Calculated properties

compound & space group & theory & lowest optical phonon at the zone centre (negative if imaginary) [cm⁻¹] \\
\hline
VCoGe & F-43m & DFT-PBEsol & 256.3 \\
cubic Y2Zr6SO & Fm-3m, cubic & SevenNet-0 (machine-learned potential) & -123.4 \\
InGa4AlSb6 & Pmm2 & PET-MAD-S 1.6 (machine-learned potential) & 36.08 \\
rhombohedral Cd2InSbO6 & R3, rhombohedral & optPBE-vdW & 86.59 \\
monoclinic RhCoNi2Pt2 & Cm, monoclinic & MACE-MPA-0 (machine-learned potential) & 77.94 \\
cubic TbFe4Au & F-43m, cubic & PET-OMat-S (machine-learned potential) & 93.96 \\
orthorhombic Rb3NbSe2Te2 & Fmm2, orthorhombic & PET-OMat-S (machine-learned potential) & 28.87 \\
orthorhombic Mn5Co & Amm2, orthorhombic & MEAM (force field) & 76.08 \\